Computed values

r2SCAN+rVV10 run on β-Si3N4(0001) with 6.0 F and 6.0 NH per nm² and adsorbed HfBr4, associative (non-dissociative) adsorption at 0.67 nm⁻² finished: shortest bond from adsorbate Hf to surface F = 2.48 Å, largest change in Br-Hf bond length on adsorption = 0.048 Å